DFT results

| Formula | System | Theory | Remark | Thickness below which it is more stable than the rutile (P42/mnm) phase (at that phase's density) [nm] |
|---|---|---|---|---|
| free film of α-PbO2-type (Pbcn) GeO2 | Δμ_H2O = -1.0 eV relative to a free H2O molecule at 0 K, bulk and surface energies only | r2SCAN+rVV10 | this method missed its lab check; rough under about 2 nm | 0.68 |